Relaxed structures from a DFT study of an ordered monolayer of the thiol C10H5F17S (R-SH → RS* + ½ H2, R = 1H,1H,2H,2H-perfluorodecyl) on bare ZrN(100)

They can include metastable forms, forms that only their symmetry keeps from distorting, and reference structures, such as a clean host or a free molecule. Many lattices were held, and may come from another functional. Learned potentials proposed many of the starting structures, and made any amorphous part.

A slab (20 C, 34 F, 8 H, 20 N, 2 S and 20 Zr atoms), relaxed in rev-vdW-DF2 with the first 20 atoms held:
104
Lattice="-3.5906 6.2836 0 -6.2836 -3.5906 0 0 0 42" pbc="T T F"
Zr -6.732 -1.347 1
N -4.488 -0.898 1
Zr -2.244 -0.449 1
N 0 0 1
N -7.181 0.898 1
Zr -4.937 1.346 1
N -2.693 1.795 1
Zr -7.63 3.142 1
N -5.386 3.591 1
Zr -3.142 4.04 1
N -6.732 -1.347 3.289
Zr -4.488 -0.898 3.289
N -2.244 -0.449 3.289
Zr 0 0 3.289
Zr -7.181 0.898 3.289
N -4.937 1.346 3.289
Zr -2.693 1.795 3.289
N -7.63 3.142 3.289
Zr -5.386 3.591 3.289
N -3.142 4.04 3.289
Zr -6.746 -1.361 5.575
Zr -2.24 -0.446 5.613
N -7.182 0.898 5.631
Zr -4.92 1.336 5.562
Zr -7.619 3.161 5.563
Zr -3.16 4.054 5.576
N -6.279 -3.583 5.66
N -4.492 -0.901 5.653
N -2.698 1.803 5.66
N -5.381 3.589 5.655
N -6.806 -1.305 7.821
Zr -7.182 0.895 7.774
N -4.967 1.269 7.769
N -7.556 3.107 7.773
N -3.11 4.113 7.828
Zr -6.273 -3.545 7.913
Zr -4.484 -0.933 7.912
Zr -2.738 1.809 7.913
Zr -5.355 3.587 7.914
N -2.242 -0.447 7.972
S -5.093 -2.375 10.128
S -4.336 2.412 10.127
H -6.761 -0.669 10.587
H -3.173 4.44 10.83
C -6.252 -1.441 11.192
C -3.705 3.622 11.346
H -7.015 -2.14 11.564
H -5.453 4.914 11.672
H -4.776 -0.053 12.018
H -2.982 3.089 11.977
C -4.846 4.172 12.218
C -5.501 -0.808 12.369
H -5.516 3.355 12.529
F -7.082 0.948 12.691
H -4.957 -1.586 12.927
F -3.467 5.89 13.127
C -6.482 -0.139 13.314
C -4.269 4.81 13.469
F -7.487 -1.031 13.629
F -2.456 0.036 13.932
F -3.469 3.894 14.115
F -5.01 1.412 14.328
C -1.731 -0.979 14.509
C -5.849 0.375 14.648
F -6.171 4.259 14.755
F -5.1 -0.645 15.171
F -7.596 1.881 15.248
F -6.576 -3.02 15.595
C -6.86 0.846 15.752
C -1.132 -0.47 15.872
F -7.683 -0.202 16.04
F -4.004 4.797 16.431
F -2.81 1.113 16.492
F -5.315 2.306 16.856
C -2.17 0 16.951
F -3.08 -0.997 17.133
C -6.211 1.309 17.105
F -5.561 0.237 17.646
F -7.745 3.021 17.73
F -6.738 -2.451 18.181
C -7.243 1.834 18.169
F -8.262 0.94 18.279
C -1.52 0.305 18.355
F -4.681 5.406 18.882
F -2.79 2.223 18.96
C -2.484 0.97 19.397
F -3.629 0.236 19.473
F -5.485 2.75 19.525
C -6.643 2.032 19.61
F -6.369 0.803 20.137
F -4.164 -2.22 20.188
F -8.819 2.151 20.583
C -7.604 2.773 20.597
F -6.99 -1.849 20.807
C -1.899 1.081 20.848
F -1.704 -0.171 21.356
F -3.038 3.109 21.487
C -2.81 1.836 21.87
F -3.993 1.196 22.02
C -7.139 2.82 22.089
F -5.928 3.408 22.202
F -7.083 1.585 22.632
F -8.04 3.553 22.787
F -2.177 1.855 23.067

A slab (20 C, 34 F, 8 H, 20 N, 2 S and 20 Zr atoms), relaxed in rev-vdW-DF2 with the first 20 atoms held:
104
Lattice="-3.5906 6.2836 0 -6.2836 -3.5906 0 0 0 42" pbc="T T F"
Zr -6.732 -1.347 1
N -4.488 -0.898 1
Zr -2.244 -0.449 1
N 0 0 1
N -7.181 0.898 1
Zr -4.937 1.346 1
N -2.693 1.795 1
Zr -7.63 3.142 1
N -5.386 3.591 1
Zr -3.142 4.04 1
N -6.732 -1.347 3.289
Zr -4.488 -0.898 3.289
N -2.244 -0.449 3.289
Zr 0 0 3.289
Zr -7.181 0.898 3.289
N -4.937 1.346 3.289
Zr -2.693 1.795 3.289
N -7.63 3.142 3.289
Zr -5.386 3.591 3.289
N -3.142 4.04 3.289
Zr -6.745 -1.361 5.574
Zr -2.241 -0.446 5.61
N -7.182 0.899 5.631
Zr -4.92 1.335 5.562
Zr -7.62 3.161 5.562
Zr -3.16 4.054 5.572
N -6.28 -3.584 5.655
N -4.493 -0.901 5.655
N -2.698 1.803 5.664
N -5.383 3.589 5.653
N -6.81 -1.303 7.817
Zr -7.18 0.898 7.774
N -4.963 1.264 7.778
N -7.557 3.108 7.776
N -3.109 4.117 7.82
Zr -6.276 -3.549 7.908
Zr -4.485 -0.936 7.912
Zr -2.738 1.816 7.91
Zr -5.358 3.58 7.911
N -2.244 -0.446 7.969
S -5.141 -2.398 10.128
S -4.352 2.49 10.144
H -6.806 -0.689 10.598
H -4.361 4.842 10.76
C -6.351 -1.51 11.181
C -3.956 3.929 11.228
H -2.868 4.054 11.323
H -0.867 1.381 11.465
H -4.852 -0.257 12.159
C -5.643 -0.978 12.428
H -5.628 3.315 12.482
C -4.599 3.694 12.596
F -7.084 0.887 12.807
F -2.059 -0.47 12.91
H -5.171 -1.815 12.966
H -4.024 2.938 13.152
C -6.609 -0.289 13.37
C -4.681 4.962 13.427
F -3.491 5.663 13.392
F -1.435 2.505 13.596
F -5.084 1.1 14.524
C -5.961 0.07 14.75
F -6.236 3.99 14.913
C -5.033 4.651 14.916
F -5.246 -1.015 15.181
F -4.066 3.798 15.377
F -2.575 0.375 15.485
F -7.719 1.515 15.455
C -1.551 -0.422 15.906
F -0.384 0.286 15.86
C -6.952 0.471 15.893
F -7.755 -0.603 16.141
F -5.473 1.969 17.017
C -6.274 0.89 17.247
C -1.802 -0.828 17.405
F -2.98 -1.515 17.482
F -5.506 -0.15 17.689
F -4.373 4.639 17.796
F -2.795 1.273 17.987
F -7.938 2.406 18.039
C -1.872 0.369 18.422
C -7.288 1.259 18.389
F -8.199 0.255 18.519
F -0.649 0.972 18.477
F -5.492 2.22 19.664
C -6.616 1.457 19.796
F -3.635 -0.324 19.854
C -2.294 -0.078 19.874
F -5.228 5.058 20.214
F -6.266 0.23 20.281
F -7.741 3.44 20.508
F -2.643 2.145 20.661
C -7.554 2.135 20.85
F -8.762 1.498 20.853
C -2.023 0.976 20.997
F -0.683 1.193 21.117
C -7.015 2.114 22.318
F -3.864 0.335 22.429
C -2.534 0.564 22.419
F -5.777 2.653 22.383
F -6.977 0.858 22.81
F -1.896 -0.544 22.856
F -7.848 2.852 23.089
F -2.267 1.581 23.272

A slab (20 C, 34 F, 8 H, 20 N, 2 S and 20 Zr atoms), relaxed in rev-vdW-DF2 with the first 20 atoms held:
104
Lattice="-3.5906 6.2836 0 -6.2836 -3.5906 0 0 0 42" pbc="T T F"
Zr -6.732 -1.347 1
N -4.488 -0.898 1
Zr -2.244 -0.449 1
N 0 0 1
N -7.181 0.898 1
Zr -4.937 1.346 1
N -2.693 1.795 1
Zr -7.63 3.142 1
N -5.386 3.591 1
Zr -3.142 4.04 1
N -6.732 -1.347 3.289
Zr -4.488 -0.898 3.289
N -2.244 -0.449 3.289
Zr 0 0 3.289
Zr -7.181 0.898 3.289
N -4.937 1.346 3.289
Zr -2.693 1.795 3.289
N -7.63 3.142 3.289
Zr -5.386 3.591 3.289
N -3.142 4.04 3.289
Zr -6.744 -1.364 5.562
Zr -2.242 -0.451 5.61
N -7.182 0.898 5.63
Zr -4.919 1.336 5.56
Zr -7.616 3.159 5.572
Zr -3.157 4.052 5.574
N -6.276 -3.586 5.663
N -4.491 -0.902 5.651
N -2.697 1.8 5.654
N -5.379 3.586 5.654
N -6.815 -1.322 7.779
Zr -7.182 0.896 7.775
N -4.972 1.271 7.771
N -7.555 3.109 7.819
N -3.1 4.116 7.818
Zr -6.264 -3.546 7.908
Zr -4.499 -0.926 7.912
Zr -2.732 1.792 7.911
Zr -5.347 3.583 7.907
N -2.243 -0.449 7.97
S -4.213 2.446 10.119
S -5.584 -1.912 10.15
H -2.552 4.159 10.59
H -3.248 -1.809 10.808
C -4.146 -2.275 11.249
C -3.354 3.671 11.175
H -7.559 2.926 11.311
H -4.077 4.446 11.47
H -2.04 2.216 12.141
C -2.795 2.973 12.415
H -4.863 -0.675 12.541
C -4.427 -1.684 12.633
F -7.255 0.87 12.827
H -3.612 2.461 12.946
F -2.361 -0.542 12.955
H -5.153 -2.313 13.17
C -8.435 0.372 13.365
C -3.17 -1.545 13.474
F -6.005 3.58 13.453
F -2.98 5.055 13.552
F -7.077 -1.145 14.554
C -8.098 -0.254 14.759
C -3.501 -1.207 14.961
F -4.174 -0.009 14.969
F -2.914 2.643 15.191
F -4.349 -2.184 15.407
F -1.405 -0.204 15.477
F -6.567 1.407 15.502
C -7.699 0.748 15.891
C -2.308 -1.102 15.968
F -8.713 1.645 16.038
F -5.301 3.958 16.066
F -6.666 -0.999 17.178
C -7.468 0.097 17.303
F -3.001 0.716 17.321
C -2.738 -0.618 17.406
F -3.875 -1.271 17.783
F -2.402 3.295 17.779
F -5.53 1.313 17.978
F -0.487 -0.277 18.123
C -6.821 1.079 18.348
F -7.511 2.256 18.322
C -1.661 -0.843 18.529
F -5.07 4.099 18.697
F -6.156 -0.656 19.836
C -6.816 0.54 19.823
F -2.192 1.127 19.767
C -2.052 -0.222 19.918
F -8.103 0.344 20.235
F -3.247 -0.754 20.315
F -4.828 1.672 20.532
F -6.131 -3.419 20.748
C -6.137 1.491 20.865
F -6.772 2.699 20.854
C -1.016 -0.455 21.069
F -4.37 4.494 21.225
C -6.169 0.976 22.344
F -1.807 1.392 22.415
F -5.585 -0.237 22.455
C -1.471 0.084 22.469
F -7.434 0.901 22.809
F -2.524 -0.619 22.937
F -5.48 1.856 23.11
F -0.438 -0.061 23.333

A slab (20 C, 34 F, 8 H, 24 N, 2 S and 24 Zr atoms), relaxed in rev-vdW-DF2 with the first 24 atoms held:
112
Lattice="5.386 -3.5906 0 5.386 8.0789 0 0 0 42" pbc="T T F"
N 2.693 -1.795 1
Zr 4.937 -1.347 1
N 0 0 1
Zr 2.244 0.449 1
N 4.488 0.898 1
Zr 6.732 1.346 1
N 1.795 2.693 1
Zr 4.04 3.142 1
N 6.284 3.591 1
Zr 8.528 4.04 1
N 3.591 5.386 1
Zr 5.835 5.835 1
Zr 2.693 -1.795 3.289
N 4.937 -1.347 3.289
Zr 0 0 3.289
N 2.244 0.449 3.289
Zr 4.488 0.898 3.289
N 6.732 1.346 3.289
Zr 1.795 2.693 3.289
N 4.04 3.142 3.289
Zr 6.284 3.591 3.289
N 8.528 4.04 3.289
Zr 3.591 5.386 3.289
N 5.835 5.835 3.289
Zr 4.941 -1.362 5.573
Zr 2.226 0.444 5.607
N 4.485 0.896 5.632
Zr 6.742 1.339 5.563
N 8.975 1.795 5.639
Zr 4.027 3.149 5.552
N 6.283 3.591 5.622
Zr 8.542 4.042 5.576
Zr 5.832 5.855 5.615
N 5.377 -3.584 5.662
N 2.699 -1.799 5.665
N 1.796 2.693 5.655
N 4.983 -1.285 7.781
Zr 4.477 0.897 7.783
N 6.67 1.384 7.78
N 4.089 3.103 7.764
Zr 6.277 3.599 7.771
N 8.487 3.974 7.808
Zr 5.377 -3.58 7.933
Zr 7.197 -0.866 7.906
Zr 8.96 1.783 7.889
Zr 8.086 6.273 7.924
N 2.241 0.456 7.957
N 5.83 5.836 7.986
S 4.227 -2.431 10.144
S 7.959 0.614 10.112
H 4.531 2.807 10.215
H 8.332 3.679 10.842
C 3.951 3.376 10.969
H 4.615 4.139 11.398
C 8.902 4.471 11.358
F 4.843 0.585 11.57
H 5.257 6.768 11.584
H 2.624 1.807 11.705
H 8.21 5.037 12.003
C 3.447 2.446 12.071
C 10.033 3.864 12.198
C 4.569 1.539 12.541
H 5.313 -3.418 12.566
F 5.729 2.259 12.731
H 3.064 3.035 12.917
F 8.615 2.129 13.021
C 9.513 3.107 13.406
F 5.788 5.006 13.436
F 3.143 -0.005 13.62
F 5.644 -1.1 13.651
C 4.226 0.8 13.869
C 5.26 6.002 14.227
F 8.836 3.963 14.252
C 5.356 -0.073 14.515
F 6.245 6.921 14.455
F 6.474 0.689 14.668
F 3.853 1.76 14.773
F 3.716 4.632 15.428
F 6.096 3.378 15.515
C 4.835 5.393 15.609
F 3.937 -1.554 15.706
F 1.194 1.13 15.807
C 4.975 -0.695 15.91
C 5.931 4.489 16.289
F 7.107 5.179 16.332
F 4.532 6.43 16.442
C 6.147 -1.458 16.626
F 7.169 -0.581 16.834
F 4.572 0.301 16.755
F 7.059 2.138 17.608
F 4.427 3.293 17.692
C 5.578 4.024 17.75
F 4.642 -2.846 17.874
F 1.633 -0.521 17.885
C 5.761 -2.084 18.016
C 6.698 3.159 18.439
F 5.367 5.121 18.535
C 1.5 0.609 18.637
F 2.682 1.287 18.63
F 7.783 3.959 18.655
F 5.492 -1.07 18.893
F 5.251 1.663 19.622
F 7.88 0.729 19.784
C 6.281 2.534 19.814
C 1.24 0.161 20.113
F 5.414 7.656 20.24
F 2.193 -0.736 20.459
C 7.416 1.741 20.55
F 5.871 3.528 20.657
F 8.445 2.547 20.883
F 1.312 1.212 20.959
F 6.894 1.217 21.685

A slab (20 C, 34 F, 8 H, 24 N, 2 S and 24 Zr atoms), relaxed in rev-vdW-DF2 with the first 24 atoms held:
112
Lattice="-1.7953 8.9766 0 -6.2836 -3.5906 0 0 0 42" pbc="T T F"
N -4.488 -0.898 1
Zr -2.244 -0.449 1
N 0 0 1
Zr -4.937 1.347 1
N -2.693 1.795 1
Zr -0.449 2.244 1
N -5.386 3.591 1
Zr -3.142 4.039 1
N -0.898 4.488 1
Zr -5.835 5.835 1
N -3.591 6.284 1
Zr -1.347 6.732 1
Zr -4.488 -0.898 3.289
N -2.244 -0.449 3.289
Zr 0 0 3.289
N -4.937 1.347 3.289
Zr -2.693 1.795 3.289
N -0.449 2.244 3.289
Zr -5.386 3.591 3.289
N -3.142 4.039 3.289
Zr -0.898 4.488 3.289
N -5.835 5.835 3.289
Zr -3.591 6.284 3.289
N -1.347 6.732 3.289
Zr -3.156 4.03 5.535
Zr -2.246 -0.432 5.587
Zr -4.927 1.333 5.556
Zr -0.456 2.226 5.565
Zr -7.615 3.176 5.566
N -5.379 3.586 5.641
N -0.9 4.491 5.623
Zr -5.839 5.832 5.554
N -3.589 6.288 5.621
N -4.492 -0.907 5.661
N -0.002 0.011 5.653
N -2.698 1.802 5.67
N -3.096 4.104 7.738
Zr -7.182 0.913 7.756
N -4.961 1.281 7.817
N -0.523 2.292 7.801
N -5.766 5.785 7.774
Zr -3.566 6.306 7.773
Zr -6.272 -3.571 7.912
Zr -4.5 -0.937 7.905
N -2.256 -0.431 7.94
Zr -2.739 1.818 7.899
N -7.616 3.156 7.918
Zr -5.376 3.575 7.897
S -5.18 -2.423 10.129
S -4.237 2.87 10.215
H -2.659 4.712 10.266
H -0.979 2.342 10.405
H -4.359 5.286 10.385
C -3.636 4.53 10.748
C -6.441 -1.518 11.095
H -5.05 0.175 11.144
C -5.884 -0.242 11.736
H -6.656 0.541 11.79
H -0.584 1.393 11.852
F -1.614 6.126 11.995
F -3.609 7.082 12.075
C -3.507 4.695 12.264
C -2.866 6.039 12.593
H -2.881 3.897 12.697
H -4.497 4.648 12.746
F -3.492 0.932 13.114
F -4.527 -1.52 13.247
C -5.407 -0.463 13.156
F -5.473 1.893 13.415
C -4.705 0.805 13.743
F -6.491 -0.784 13.954
F -7.07 4.116 13.982
C -2.693 6.263 14.129
F -0.993 -0.334 14.186
F -1.961 5.204 14.606
C -2.004 7.6 14.592
F -3.941 6.212 14.685
C -4.485 0.823 15.291
F -2.505 2.161 15.255
F -4.454 3.205 15.432
F -3.761 -0.285 15.631
C -3.743 2.104 15.823
F -5.704 0.766 15.898
F -6.181 5.567 16.042
C -1.789 7.703 16.153
F -6.392 -2.483 16.263
F -7.285 3.07 16.548
C -7.4 5.448 16.643
F -3.005 7.593 16.76
C -3.575 2.154 17.385
F -1.602 3.507 17.382
F -3.56 4.545 17.505
F -2.846 1.064 17.768
C -2.856 3.448 17.915
F -4.806 2.089 17.967
F -5.304 -1.038 18.217
C -7.191 5.538 18.202
F -5.177 6.824 18.183
F -6.457 4.464 18.617
C -4.65 -2.144 18.68
F -0.334 0.113 18.812
C -2.728 3.521 19.476
F -6.943 1.161 19.598
F -2.524 5.919 19.617
F -2.078 2.41 19.929
F -3.974 3.562 20.031
C -1.942 4.765 20.014
C -4.531 -1.979 20.233
F -3.802 -0.866 20.481
F -5.744 -1.833 20.806
F -5.701 5.939 20.793
F -1.956 4.718 21.367

A slab (20 C, 34 F, 8 H, 24 N, 2 S and 24 Zr atoms), relaxed in rev-vdW-DF2 with the first 24 atoms held:
112
Lattice="2.693 9.8743 0 -5.386 3.5906 0 0 0 42" pbc="T T F"
N 0 0 1
N -2.693 1.795 1
Zr -0.449 2.244 1
Zr -3.142 4.04 1
N -0.898 4.488 1
Zr 1.347 4.937 1
N -3.591 6.284 1
Zr -1.346 6.732 1
N 0.898 7.181 1
N -1.795 8.977 1
Zr 0.449 9.425 1
Zr -2.244 11.221 1
Zr 0 0 3.289
Zr -2.693 1.795 3.289
N -0.449 2.244 3.289
N -3.142 4.04 3.289
Zr -0.898 4.488 3.289
N 1.347 4.937 3.289
Zr -3.591 6.284 3.289
N -1.346 6.732 3.289
Zr 0.898 7.181 3.289
Zr -1.795 8.977 3.289
N 0.449 9.425 3.289
N -2.244 11.221 3.289
Zr 0.436 9.432 5.544
Zr -2.23 11.212 5.548
N -2.691 1.796 5.637
Zr -0.45 2.261 5.601
N -5.383 3.59 5.618
Zr -3.125 4.041 5.564
Zr -1.362 6.732 5.564
N 0.897 7.179 5.625
Zr -4.04 8.508 5.586
N -0.897 4.498 5.657
N -3.59 6.274 5.658
N -1.796 8.975 5.651
Zr -0.002 0.009 7.764
N -3.177 3.97 7.804
N -1.31 6.804 7.784
Zr 0.9 7.17 7.771
N 0.506 9.386 7.757
N -2.301 11.251 7.776
Zr -0.916 4.485 7.919
Zr -3.57 6.286 7.918
N -4.031 8.526 7.931
Zr -1.779 9.007 7.902
Zr -0.015 11.649 7.887
N -0.451 2.244 7.976
S -2.057 5.636 10.136
S -0.999 10.452 10.122
H 0.979 9.079 10.176
H -3.371 3.674 10.781
C 0.388 9.609 10.951
C -2.779 4.435 11.318
H 1.04 10.368 11.408
H -1.152 2.989 11.544
F 1.317 6.749 11.564
H -0.878 7.956 11.633
H -3.454 4.995 11.983
C -0.091 8.626 12.022
C -1.658 3.774 12.134
H -0.899 4.521 12.406
C 1.067 7.76 12.487
F 2.222 8.508 12.58
H -0.504 9.181 12.877
F -3.126 2.188 13.126
C -2.187 3.157 13.414
F -0.73 1.3 13.722
F -0.316 6.324 13.764
F -3.31 8.66 13.76
C 0.814 7.099 13.873
F -2.82 4.12 14.182
C -1.09 2.492 14.309
F 0.013 3.298 14.316
F -2.244 10.502 14.378
C -3.417 9.818 14.484
F 0.547 8.115 14.747
C -1.521 2.218 15.793
F -0.067 11.52 15.778
F -2.698 7.262 16.047
C -3.634 9.466 16.002
F 0.511 5.328 16.141
F 2.008 9.879 16.121
F -1.328 8.988 16.342
F -4.653 5.286 16.372
F -1.589 3.409 16.46
C -0.548 1.279 16.588
C -2.569 8.496 16.618
F 1.818 7.032 16.725
C -0.809 1.264 18.138
F -0.658 7.073 18.175
C -2.678 8.356 18.183
F -4.306 3.381 18.292
F -2.576 5.982 18.44
F 0.54 11.082 18.365
F -3.987 8.243 18.548
F -0.32 2.417 18.679
C -1.896 7.123 18.749
F 1.753 8.821 18.677
F -2.161 9.487 18.754
C 2.554 9.911 18.858
C -1.688 7.146 20.3
C -5.317 3.825 20.394
F -4.296 4.706 20.6
F -1.201 11.779 20.615
F -1.193 5.948 20.688
F -0.812 8.108 20.659
F -1.077 0.743 20.938
F -2.862 7.36 20.937
F 2.078 7.94 21.199
C -2.269 12.391 21.175
F -1.959 12.722 22.451

A slab (20 C, 34 F, 8 H, 28 N, 2 S and 28 Zr atoms), relaxed in rev-vdW-DF2 with the first 28 atoms held:
120
Lattice="-6.2836 8.0789 0 -6.2836 -3.5906 0 0 0 42" pbc="T T F"
Zr -6.732 -1.347 1
N -4.488 -0.898 1
Zr -2.244 -0.449 1
N 0 0 1
N -7.181 0.898 1
Zr -4.937 1.346 1
N -2.693 1.795 1
N -9.874 2.693 1
Zr -7.63 3.142 1
N -5.386 3.591 1
Zr -3.142 4.039 1
Zr -10.323 4.937 1
N -8.079 5.386 1
Zr -5.835 5.835 1
N -6.732 -1.347 3.289
Zr -4.488 -0.898 3.289
N -2.244 -0.449 3.289
Zr 0 0 3.289
Zr -7.181 0.898 3.289
N -4.937 1.346 3.289
Zr -2.693 1.795 3.289
Zr -9.874 2.693 3.289
N -7.63 3.142 3.289
Zr -5.386 3.591 3.289
N -3.142 4.039 3.289
N -10.323 4.937 3.289
Zr -8.079 5.386 3.289
N -5.835 5.835 3.289
Zr -6.734 -1.349 5.615
N -4.485 -0.893 5.647
Zr -2.231 -0.434 5.575
N -7.18 0.89 5.616
Zr -4.94 1.334 5.57
N -2.701 1.792 5.647
N -9.882 2.695 5.639
Zr -7.653 3.122 5.589
N -5.393 3.587 5.616
Zr -3.139 4.033 5.602
Zr -10.334 4.945 5.564
N -8.076 5.387 5.628
Zr -5.821 5.848 5.563
N -12.56 4.49 5.651
N -2.171 -0.486 7.799
Zr -7.221 0.89 7.828
N -4.995 1.378 7.798
Zr -5.395 3.582 7.777
N -10.283 5.005 7.787
Zr -8.073 5.376 7.781
N -5.87 5.78 7.801
Zr -4.47 -0.863 7.899
Zr -2.693 1.761 7.902
Zr -9.903 2.705 7.902
N -7.649 3.143 7.912
N -3.169 4.028 7.939
Zr -12.521 4.486 7.914
N -6.724 -1.354 7.964
S -3.4 0.275 10.147
S -11.074 3.813 10.155
F -7.52 1.126 10.31
H -5.157 1.876 10.404
H -6.193 5.454 10.474
H -5.897 -0.712 11.03
C -4.701 1.135 11.087
C -5.698 6.173 11.156
H -1.127 -0.58 11.445
C -5.784 0.199 11.647
F -3.153 3.865 11.559
C -7.113 0.907 11.659
H -4.975 5.617 11.769
H -4.239 1.693 11.909
F -8.372 5.138 11.918
C -6.731 6.869 12.045
F -7.026 2.164 12.196
C -8.314 0.14 12.332
F -7.996 -1.192 12.382
H -5.542 -0.132 12.67
C -7.582 5.868 12.793
H -6.226 7.518 12.779
F -2.882 -0.492 13.264
F -6.788 4.957 13.467
F -10.602 5.399 13.541
F -9.23 1.896 13.607
C -8.679 0.659 13.767
F -4.556 3.254 13.83
C -8.524 6.526 13.848
F -7.53 0.757 14.509
C -9.613 5.594 14.472
C -3.406 3.355 14.566
F -2.873 2.111 14.721
F -9.053 4.391 14.78
F -7.74 7.012 14.864
F -6.309 -2.148 15.336
F -4.262 -0.582 15.587
C -3.987 -1.908 15.775
F -11.473 4.106 15.942
F -10.211 1.662 15.962
F -6.16 3.884 15.954
C -3.774 3.9 15.999
C -5.331 -2.632 16.158
F -5.133 1.943 16.28
C -5.103 3.279 16.567
F -9.028 0.011 16.846
F -9.378 6.052 16.797
F -1.832 0.881 17.163
C -5.776 -2.421 17.647
F -5.863 -1.073 17.868
F -6.979 7.217 17.945
C -0.853 0.492 18.027
C -5.264 3.449 18.114
F -7.219 2.058 18.179
F -7.537 4.235 18.251
F -4.882 4.711 18.474
F -11.112 5.13 18.477
C -6.723 3.231 18.637
F -4.462 2.546 18.744
C -1.368 0.81 19.471
F -7.873 -1.458 19.628
F -2.534 0.15 19.657
F -6.696 3.196 19.989
F -0.484 0.399 20.407

A slab (20 C, 34 F, 8 H, 28 N, 2 S and 28 Zr atoms), relaxed in rev-vdW-DF2 with the first 28 atoms held:
120
Lattice="-6.2836 8.0789 0 -6.2836 -3.5906 0 0 0 42" pbc="T T F"
Zr -6.732 -1.347 1
N -4.488 -0.898 1
Zr -2.244 -0.449 1
N 0 0 1
N -7.181 0.898 1
Zr -4.937 1.346 1
N -2.693 1.795 1
N -9.874 2.693 1
Zr -7.63 3.142 1
N -5.386 3.591 1
Zr -3.142 4.039 1
Zr -10.323 4.937 1
N -8.079 5.386 1
Zr -5.835 5.835 1
N -6.732 -1.347 3.289
Zr -4.488 -0.898 3.289
N -2.244 -0.449 3.289
Zr 0 0 3.289
Zr -7.181 0.898 3.289
N -4.937 1.346 3.289
Zr -2.693 1.795 3.289
Zr -9.874 2.693 3.289
N -7.63 3.142 3.289
Zr -5.386 3.591 3.289
N -3.142 4.039 3.289
N -10.323 4.937 3.289
Zr -8.079 5.386 3.289
N -5.835 5.835 3.289
Zr -6.733 -1.353 5.61
N -4.485 -0.893 5.648
Zr -2.231 -0.433 5.578
N -7.179 0.889 5.621
Zr -4.936 1.335 5.564
N -9.882 2.695 5.639
Zr -7.653 3.125 5.592
N -5.395 3.587 5.615
Zr -3.143 4.032 5.603
Zr -10.332 4.945 5.564
N -8.076 5.389 5.627
Zr -5.82 5.848 5.562
N -2.7 1.793 5.651
N -12.559 4.488 5.652
N -2.169 -0.483 7.807
Zr -7.219 0.888 7.812
N -4.997 1.375 7.779
Zr -5.396 3.582 7.778
N -10.283 5.009 7.785
Zr -8.071 5.373 7.784
N -5.87 5.778 7.791
Zr -4.462 -0.867 7.9
Zr -2.7 1.767 7.912
Zr -9.898 2.704 7.904
N -7.646 3.139 7.927
N -3.166 4.031 7.949
Zr -12.525 4.486 7.913
N -6.723 -1.353 7.954
S -3.46 0.317 10.148
S -11.083 3.786 10.137
H -5.549 1.513 10.24
H -6.114 5.362 10.352
C -4.901 1.038 11.004
H -5.794 -0.953 11.142
F -7.894 0.417 11.081
C -5.644 6.059 11.074
H -7.4 7.299 11.479
H -4.885 5.502 11.642
H -4.565 1.827 11.691
F -8.35 4.939 11.74
C -5.659 -0.052 11.767
C -6.697 6.64 12.018
C -7.039 0.409 12.19
H -5.085 -0.356 12.653
F -7.022 1.701 12.67
C -7.51 5.541 12.668
F -1.595 1.846 12.766
H -6.214 7.239 12.807
F -3.593 3.925 12.969
F -6.689 4.547 13.163
C -7.663 -0.497 13.298
F -2.782 -0.909 13.427
F -10.527 5.024 13.611
C -8.386 6.054 13.847
C -8.989 -0.002 13.956
F -4.174 1.7 14.143
F -6.729 -0.6 14.298
C -9.43 5.044 14.434
F -8.89 3.795 14.466
F -8.709 1.109 14.692
C -3.401 2.533 14.904
F -7.531 6.43 14.852
F -5.007 4.227 15.398
F -2.454 1.787 15.535
F -5.989 -2.833 15.71
F -6.356 2.02 15.801
F -3.835 -1.31 15.925
C -9.899 5.421 15.883
C -4.307 3.216 15.99
F -11.113 3.374 16.01
C -11.203 4.692 16.352
C -5.332 2.251 16.672
F -8.903 5.098 16.759
F -4.713 1.066 16.95
F -3.498 3.732 16.961
F -7.129 7.052 17.56
F -8.267 2.401 17.665
F -6.219 4.144 17.852
C -11.45 4.79 17.902
C -5.927 2.817 18.007
F -1.119 1.12 18.066
F -4.843 -2.033 18.331
C -0.367 0.009 18.31
F -7.058 0.758 18.493
C -7.234 2.1 18.476
F -10.639 3.89 18.531
F -5.001 2.681 18.998
F -7.534 2.516 19.727
C -6.847 7.701 19.811
F -1.887 -0.39 20.088
F -6.347 6.474 20.067
F -6.242 -3.066 20.618
